Crystal  Symmetry  Case  Method  Remark  Substitutional energy [eV]
F6 Fe1 Fr2 K1  Fm-3m  Rb-for-K substitution, 1 in every 4 substituted  PBEsol  -  0.2
Cd6 S5 Se1  P2/m  Br-for-Se substitution, 1 in every 4 substituted  PET-OMat-S+D3(BJ) (machine-learned potential)  -  -0.8
La2ScTaO7  Imma  Sn substituting for Sc, 1 in 4  SevenNet-l3i5 (machine-learned potential)  -  5.6
Cs3 K1 S2  P-4m2  Se-for-S substitution, 1 in every 8 substituted  AM05  doubtful: it includes the strain energy of another functional's geometry  -0.2
Al1 Au3 Mn2  P4mm  Cd-for-Au substitution (next to 4 Al, 1 Au and 5 Mn), 1 in every 12 substituted  r2SCAN  -  1.2
Sn3GeS3Se5  P3m1  Cr substituting for Sn (site 2 of 3), 1 in 12  r2SCAN+rVV10  -  -0.3
Au4 Sn1 Sr1  F-43m  La-for-Sr substitution, 1 in every 4 substituted  PBEsol  doubtful  -0.6
Al1 As7 Ga6  I-4m2  S-for-As substitution (site 4 of 4), 1 in every 14 substituted  PET-OMat-S (machine-learned potential)  -  -0.1
Hf2 N4 Ti1 Zr1  P3m1  S-for-N substitution (next to 6 Hf), 1 in every 16 substituted  r2SCAN  doubtful  2.8
T′-lanthanum copper oxide  -  Ca-for-Cu substitution, 1 in every 5 substituted  SevenNet-0 (machine-learned potential)  -  -4.0
In2 Rh3 Y3  P6_3/mcm  Sn-for-In substitution, 1 in every 8 substituted  r2SCAN+D3(BJ)  doubtful: it includes the strain energy of another functional's geometry  -0.1
Ag1 Co4 Hf1  F-43m  Cu-for-Ag substitution, 1 in every 4 substituted  MACE-MPA-0 (machine-learned potential)  -  -0.2